DFT results

When Cu2CdSiTe2Se2 in Fmm2 is calculated with r2SCAN with spin–orbit coupling (remark: The undoped crystal's own electrons and holes change the coefficient by 10 μV/K or more up to 10¹⁸ per cm³ at 600 K and up to 10¹⁹ at 900 K, and the second set's often at heavier doping and lower temperature too. Those values, of which some even have their sign reversed, hang on the gap, and on giving electrons and holes the same relaxation time. r2SCAN usually makes a gap too narrow. HSE06 gives these bands a gap of 1.08 eV), the undoped conductivity over relaxation time (a, 300 K) is 5.5e-05 ×10¹⁸ per Ω m s, the undoped conductivity over relaxation time (a, 600 K) is 0.031 ×10¹⁸ per Ω m s, the undoped conductivity over relaxation time (a, 900 K) is 0.37 ×10¹⁸ per Ω m s, the undoped conductivity over relaxation time (b, 300 K) is 3.3e-05 ×10¹⁸ per Ω m s, the undoped conductivity over relaxation time (b, 600 K) is 0.018 ×10¹⁸ per Ω m s and the undoped conductivity over relaxation time (b, 900 K) is 0.21 ×10¹⁸ per Ω m s.